[DFT (r2SCAN)] MgGeAl2In2Se8 (Cm): heat of formation = -0.77 eV per atom